The Mössbauer hyperfine parameters of 193Ir in Ca2 Ir2 Sn1 Zn3 (space group Cm, #8) was studied in r2SCAN, where its mean isomer shift δ with respect to metallic iridium equals 0.69 mm/s. Within r2SCAN, the Mössbauer hyperfine parameters of 193Ir in Ga9 Ir3 Y2 (space group Cmcm, #63) is found to have a mean isomer shift δ with respect to metallic iridium of -0.34 mm/s. The 193Ir Mössbauer spectrum of MnIr5 (space group Cm) was studied in r2SCAN, where its mean isomer shift δ with respect to metallic iridium equals 0.17 mm/s. The 193Ir Mössbauer spectrum of La2NiIr4Sn3 (space group P-4m2) was studied in r2SCAN, where its mean isomer shift δ with respect to metallic iridium equals -0.09 mm/s. Within r2SCAN, the 193Ir Mössbauer spectrum of YIr2Si2 (space group P4/nmm) is found to have a mean isomer shift δ with respect to metallic iridium of 0.71 mm/s. The Mössbauer hyperfine parameters of 193Ir in Ir3 La2 Pt1 Si4 (space group P-4m2, #115) was studied in r2SCAN, where its mean isomer shift δ with respect to metallic iridium equals 0.68 mm/s. The Mössbauer hyperfine parameters of 193Ir in Al2 Cu1 Fe1 Ir2 Ti2 (space group P-4m2, #115) was studied in r2SCAN, where its mean isomer shift δ with respect to metallic iridium equals 1.34 mm/s. Within r2SCAN, the 193Ir Mössbauer spectrum of TaIr2Ge2 (space group Pnnm) is found to have a mean isomer shift δ with respect to metallic iridium of -0.01 mm/s. Within r2SCAN, the 193Ir Mössbauer spectrum of Y4NiIr3 (space group Pmmm) is found to have a mean isomer shift δ with respect to metallic iridium of 1.58 mm/s. The Mössbauer hyperfine parameters of 193Ir in Ir4 Sc3 Zn1 (space group P4/mmm, #123) was studied in r2SCAN, where its mean isomer shift δ with respect to metallic iridium equals 0.52 mm/s. The Mössbauer hyperfine parameters of 193Ir in As4 Ir3 La2 Rh1 (space group P-4m2, #115) was studied in r2SCAN, where its mean isomer shift δ with respect to metallic iridium equals -0.23 mm/s. Within r2SCAN, the Mössbauer hyperfine parameters of 193Ir in Ir9 V1 W2 (space group P4/mmm, #123) is found to have a mean isomer shift δ with respect to metallic iridium of 0.47 mm/s.